Simulation summary

According to r²SCAN on HSE06 geometries, Ti on Hf's site next to interstitial O in monoclinic HfO2 (space group P21/c) (charge +1, spin 1/2, about C1 symmetry, nucleus: O with 1 O at 1.36 Å and 3 Hf at 2.17 to 2.75 Å, part of the defect and with the most spin) (remark: in a test radical the isotropic part was over 25% off the all-electron value) has an isotropic ¹⁷O hyperfine coupling a of -68.7 MHz and an axial ¹⁷O hyperfine coupling b (A∥ = a + 2b) of -93.0 MHz.